PBE0-D3(BJ) predicts that the gas-phase reaction Ru(PhEt)(tBu-dad) → Ru(PhEt) + tBu-dad (PhEt: ethylbenzene, tBu-dad: 1,4-di-tert-butyl-1,4-diazabutadiene) has a Ru-N distance to the leaving ligand in the reactant of 2.012 Å, a total Wiberg-Mayer bond order to the leaving ligand of 1.56, a Bader charge on the leaving ligand in the reactant of -0.57 e and an electronic dissociation energy to unrelaxed fragments of 469 kJ/mol.
PBE0-D3(BJ) predicts that the gas-phase reaction Ru(Me-amd)2 → Ru(Me-amd) + Me-amd (Me-amd: N,N'-dimethylacetamidinato) has a Ru-N distance to the leaving ligand in the reactant of 2.051 Å, a total Wiberg-Mayer bond order to the leaving ligand of 0.99, a Bader charge on the leaving ligand in the reactant of -0.48 e and an electronic dissociation energy to unrelaxed fragments of 484 kJ/mol.